molybdenum(110) on an yttrium tantalate (010) substrate; r²SCAN+rVV10 with HSE06 band edges; n-type Schottky barrier 0.858 eV
Fm-3m vanadium dihydride (111)/I41/amd titanium dioxide (101) stack; r²SCAN+rVV10 with HSE06 band edges (remark: this method failed a lab check: a barrier's change between two metals on one substrate); n-type Schottky barrier 0.237 eV; p-type Schottky barrier 3.36 eV
P4/mcc TaTe4(110) on I4/mmm Ca2ZnN2(110); r²SCAN+rVV10 (remark: this method failed a lab check: work of separation); work of separation (WoS) 0.533 J m⁻²
ordered YTe0.25Se0.75 (P63/mmc); r²SCAN; B_0 78 GPa
I4/mmm K2HgO2(001) on Fm-3m MgO(100); r²SCAN+rVV10; work of separation (WoS) 0.303 J m⁻²; closest atomic contact across the interface 2.08 Å; potential step due to the interface dipole -1.71 eV
P42/mnm magnesium fluoride (100) covered by Fddd silver sulfate (111); r²SCAN+rVV10; work of separation (WoS) 0.398 J m⁻²; closest atomic contact across the interface 2.14 Å; potential step due to the interface dipole -0.594 eV
P31c silicon nitride (10-10) covered by P-3m1 silver subfluoride (10-10); r²SCAN+rVV10 (remark: this method failed a lab check: work of separation); work of separation (WoS) 2.05 J m⁻²
Fm-3m ceria(110) covered by Pnma antimony selenide (101); r²SCAN+rVV10; work of separation (WoS) 0.326 J m⁻²; closest atomic contact across the interface 2.94 Å; potential step due to the interface dipole 0.316 eV